crystal & theory & result \\
\hline
cubic TiRu(111)/trigonal Ag$_{2}$BaS$_{2}$(0001) interface & r2SCAN+rVV10 & shortest distance across 2.42 Å; interface dipole -0.15 eV \\
CrB-type TaB(001)/orthorhombic Ag$_{2}$GeO$_{3}$(011) interface & r2SCAN+rVV10 & shortest distance across 1.97 Å; interface dipole -1.11 eV \\
hexagonal Nb$_{5}$N$_{6}$(10$\bar{1}$0)/cubic Si(100) interface & r2SCAN+rVV10 & shortest distance across 1.80 Å; interface dipole -1.14 eV \\
fcc Au(111)/α-BiTaO$_{4}$(010) interface & r2SCAN+rVV10 & shortest distance across 3.20 Å; interface dipole 0.90 eV \\
pyrite-type PdAs$_{2}$(100)/tetragonal SnF$_{4}$(001) interface & r2SCAN+rVV10 & shortest distance across 2.58 Å; interface dipole -1.83 eV \\
hexagonal Pt$_{2}$Si$_{3}$(10$\bar{1}$0)/β-Ba$_{2}$TiO$_{4}$(001) interface & r2SCAN+rVV10 & shortest distance across 1.65 Å; interface dipole 2.45 eV \\
orthorhombic BaTiO$_{3}$(100)/tetragonal HgI$_{2}$(001) interface & r2SCAN+rVV10 & shortest distance across 3.14 Å \\
L21 Co$_{2}$FeAl(100)/PbFCl-type NdSF(001) interface & r2SCAN+rVV10 & shortest distance across 2.29 Å; interface dipole -0.61 eV \\
tetragonal Zr$_{2}$Ni(101)/orthorhombic SrZnO$_{2}$(101) interface & r2SCAN+rVV10 & shortest distance across 2.03 Å; interface dipole 2.08 eV \\
cubic CuCl(100)/cubic C(100) interface & r2SCAN+rVV10 & shortest distance across 1.82 Å \\
monoclinic NbAs$_{2}$(20$\bar{1}$)/rhombohedral InGaZnO$_{4}$(11$\bar{2}$0) interface & r2SCAN+rVV10 & shortest distance across 1.83 Å; interface dipole 0.65 eV \\
fcc Pd(110)/orthorhombic Bi$_{2}$S$_{3}$(100) interface & r2SCAN+rVV10 & shortest distance across 2.28 Å; interface dipole 0.09 eV \\